First-principles data

When the reaction MoOF4 → MoF4* + O* at a full inhibitor layer of butanethiol (bound by BuSH → C4H9* + S* + ½ H2; 2.7 per nm²) on clean W(110) (at a gas pressure of 10 Pa, in a 1.48 nm² simulation cell) is calculated with transition-state theory on r²SCAN+rVV10 (remark: not checked against measurements; an unconfirmed saddle; the inhibitors move aside, over an unknown barrier; the product can fall back, so it assumes a further step that takes 1 s; with estimated vibrations), the log10 of the net rate per site in s⁻¹, ignoring competing reactions (250 °C) is -2.3, the log10 of the net rate per site in s⁻¹, ignoring competing reactions (400 °C) is -1.6 and the log10 of the net rate per site in s⁻¹, ignoring competing reactions (550 °C) is -1.2. We ran transition-state theory on HSE06-D3(BJ)//r²SCAN+rVV10 on the reaction [C5H7O2]* + Ru(EtCp)2 → EtCp* + [C5H7O2]Ru(EtCp)* (Ru(EtCp)2 = bis(ethylcyclopentadienyl)ruthenium) at a full inhibitor layer of acetylacetone (enol) (bound by Hacac + OH* → C5H7O2* + H2O; 3.6 per nm²) on amorphous Al2O3 with 7.2 OH per 100 Å² of surface (at a gas pressure of 10 Pa, in a 1.11 nm² simulation cell) (remark: not checked against measurements; a surface atom is drawn up, over an unknown barrier; crowded by its periodic images; from a constrained structure, not a true saddle; one patch of a glass that a learned potential made; the final products' energy is unknown; the slab has a lower form; with estimated vibrations) and found that its log10 of the net rate per site in s⁻¹, ignoring competing reactions (150 °C) is -46.7, its log10 of the net rate per site in s⁻¹, ignoring competing reactions (250 °C) is -38.2 and its log10 of the net rate per site in s⁻¹, ignoring competing reactions (350 °C) is -32.5. When the reaction RuO4 → RuO4* (in which the surface's Si-N bond parts) at a full inhibitor layer of hexafluoroacetylacetone (enol) (bound by Hhfac + NH2* → C5HO2F6* + NH3; 1.7 per nm²), less one molecule per cell, on amorphous Si3N4 with 4.3 NH2 and 4.3 NH per nm² (1.16 nm² cell, gas at 10 Pa) is calculated with transition-state theory on HSE06-D3(BJ)//r²SCAN+rVV10 (remark: not checked against measurements; a structure isn't fully relaxed; from a constrained structure, not a true saddle; its edge-sharing tetrahedra may be unusually reactive; one patch of a glass that a learned potential made; the final products' energy is unknown; the slab has a lower form; with estimated vibrations), the log10 of the net rate per site in s⁻¹, ignoring competing reactions (150 °C) is -24.6, the log10 of the net rate per site in s⁻¹, ignoring competing reactions (250 °C) is -19.8 and the log10 of the net rate per site in s⁻¹, ignoring competing reactions (350 °C) is -16.4. When the reaction aniline → NHPh* + H* (by N-H scission, opening one of the surface's Si-O bonds) on methylated amorphous SiO2 (a model of SiOCH), with 2.8 Si-CH3 and 1.4 OH per nm² (1.45 nm² cell, gas at 10 Pa) is calculated with transition-state theory on r²SCAN+rVV10 (remark: this method missed its lab check on sticking probabilities; one patch of a glass that a learned potential made; the product can fall back, so it assumes a further step that takes 1 s; the slab may have a lower form), the log10 of the net rate per site in s⁻¹, ignoring competing reactions (150 °C) is -8.3, the log10 of the net rate per site in s⁻¹, ignoring competing reactions (250 °C) is -9.1, the log10 of the net rate per site in s⁻¹, ignoring competing reactions (350 °C) is -9.8 and the log10 of the net rate per site in s⁻¹, ignoring competing reactions (450 °C) is -10.3.